Simulation summary

O at the site of a nitrogen dangling bond with three Ga neighbours, near the interface of an Al$_{2}$O$_{3}$ on GaN(0001) stack, Al$_{2}$O$_{3}$/GaN interface 2, nitrogen-polar (000$\bar{1}$) orientation of the GaN, 1.3 Å into the GaN | DFT-HSE06 (remark: one site in one model) | shortest interatomic distance from the O atom to a bonded neighbour, Ga, charge state 0 1.902 Å